First-principles data

At the HSE06+SOC level, holes in ThB2O5 (C2/c) shows a Seebeck coefficient at 300 K and a carrier concentration of 1e+18 cm⁻³ of 672 uV/K, a Seebeck coefficient at 300 K and a carrier concentration of 1e+19 cm⁻³ of 474 uV/K, a Seebeck coefficient at 300 K and a carrier concentration of 1e+20 cm⁻³ of 283 uV/K and a Seebeck coefficient at 300 K and a carrier concentration of 1e+21 cm⁻³ of 126 uV/K. According to r²SCAN+SOC, electrons in Ba2HfTiO6 (P4mm) has a Seebeck coefficient at 300 K and a carrier concentration of 1e+18 cm⁻³ of -507 uV/K, a Seebeck coefficient at 300 K and a carrier concentration of 1e+19 cm⁻³ of -312 uV/K, a Seebeck coefficient at 300 K and a carrier concentration of 1e+20 cm⁻³ of -137 uV/K and a Seebeck coefficient at 300 K and a carrier concentration of 1e+21 cm⁻³ of -38 uV/K. According to HSE06+SOC, holes in La2AuAs2O (C2/m) has a Seebeck coefficient at 300 K and a carrier concentration of 1e+18 cm⁻³ of 415 uV/K, a Seebeck coefficient at 300 K and a carrier concentration of 1e+19 cm⁻³ of 230 uV/K and a Seebeck coefficient at 300 K and a carrier concentration of 1e+20 cm⁻³ of 76 uV/K. According to r²SCAN+SOC, mobile electrons in SrAl4Sb2O12 (#87) has a Seebeck coefficient at 300 K and a carrier concentration of 1e+18 cm⁻³ of -388 uV/K, a Seebeck coefficient at 300 K and a carrier concentration of 1e+19 cm⁻³ of -199 uV/K and a Seebeck coefficient at 300 K and a carrier concentration of 1e+20 cm⁻³ of -62 uV/K. According to HSE, electrons in HoVO4 (I41/amd) has a Seebeck coefficient at 300 K and a carrier concentration of 1e+18 cm⁻³ of -508 uV/K, a Seebeck coefficient at 300 K and a carrier concentration of 1e+19 cm⁻³ of -312 uV/K, a Seebeck coefficient at 300 K and a carrier concentration of 1e+20 cm⁻³ of -134 uV/K and a Seebeck coefficient at 300 K and a carrier concentration of 1e+21 cm⁻³ of -35 uV/K. According to HSE06+SOC, hole transport in Ag2SiSe3 (#9) has a Seebeck coefficient at 300 K and a carrier concentration of 1e+18 cm⁻³ of 651 uV/K, a Seebeck coefficient at 300 K and a carrier concentration of 1e+19 cm⁻³ of 453 uV/K, a Seebeck coefficient at 300 K and a carrier concentration of 1e+20 cm⁻³ of 262 uV/K and a Seebeck coefficient at 300 K and a carrier concentration of 1e+21 cm⁻³ of 91 uV/K. According to HSE06+SOC, mobile electrons in sodium indium sulfide (NaInS2) (#166) has a Seebeck coefficient at 300 K and a carrier concentration of 1e+18 cm⁻³ of -478 uV/K, a Seebeck coefficient at 300 K and a carrier concentration of 1e+19 cm⁻³ of -284 uV/K, a Seebeck coefficient at 300 K and a carrier concentration of 1e+20 cm⁻³ of -113 uV/K and a Seebeck coefficient at 300 K and a carrier concentration of 1e+21 cm⁻³ of -31 uV/K. At the HSE06+SOC level, mobile electrons in hafnium titanium sulfide (Hf2TiS6) (#12) shows a Seebeck coefficient at 300 K and a carrier concentration of 1e+18 cm⁻³ of -613 uV/K, a Seebeck coefficient at 300 K and a carrier concentration of 1e+19 cm⁻³ of -416 uV/K, a Seebeck coefficient at 300 K and a carrier concentration of 1e+20 cm⁻³ of -230 uV/K and a Seebeck coefficient at 300 K and a carrier concentration of 1e+21 cm⁻³ of -82 uV/K. According to r²SCAN+SOC, hole transport in strontium palladium fluoride (SrPdF6) (#148) (remark: The holes are so heavy that they may hop rather than move in bands, which the calculation assumes) has a Seebeck coefficient at 300 K and a carrier concentration of 1e+18 cm⁻³ of 816 uV/K, a Seebeck coefficient at 300 K and a carrier concentration of 1e+19 cm⁻³ of 618 uV/K, a Seebeck coefficient at 300 K and a carrier concentration of 1e+20 cm⁻³ of 420 uV/K and a Seebeck coefficient at 300 K and a carrier concentration of 1e+21 cm⁻³ of 222 uV/K. At the r²SCAN+SOC level, hole transport in Ho-Mg-In compound HoMgIn (#189) (remark: The undoped crystal's own electrons and holes change the coefficient by 10 μV/K or more up to 10²⁰ per cm³ at 300 K, up to 10²¹ at 600 K and up to 10²¹ at 900 K, and the second set's often at heavier doping and lower temperature too. Those values, of which some even have their sign reversed, hang on the overlap, and on giving electrons and holes the same relaxation time. r2SCAN can close a real gap. In the DFT code and without spin-orbit coupling, HSE06 gives these bands no gap) shows a Seebeck coefficient at 300 K and a carrier concentration of 1e+18 cm⁻³ of -14 uV/K, a Seebeck coefficient at 300 K and a carrier concentration of 1e+19 cm⁻³ of -14 uV/K, a Seebeck coefficient at 300 K and a carrier concentration of 1e+20 cm⁻³ of -14 uV/K and a Seebeck coefficient at 300 K and a carrier concentration of 1e+21 cm⁻³ of 20 uV/K. At the HSE06+SOC level, mobile electrons in SbAsTe3 (#12) shows a Seebeck coefficient at 300 K and a carrier concentration of 1e+18 cm⁻³ of -452 uV/K, a Seebeck coefficient at 300 K and a carrier concentration of 1e+19 cm⁻³ of -258 uV/K, a Seebeck coefficient at 300 K and a carrier concentration of 1e+20 cm⁻³ of -101 uV/K and a Seebeck coefficient at 300 K and a carrier concentration of 1e+21 cm⁻³ of -21 uV/K. According to r²SCAN+SOC, holes in HgCrO4 (Cmcm) has a Seebeck coefficient at 300 K and a carrier concentration of 1e+18 cm⁻³ of 581 uV/K, a Seebeck coefficient at 300 K and a carrier concentration of 1e+19 cm⁻³ of 385 uV/K, a Seebeck coefficient at 300 K and a carrier concentration of 1e+20 cm⁻³ of 211 uV/K and a Seebeck coefficient at 300 K and a carrier concentration of 1e+21 cm⁻³ of 110 uV/K.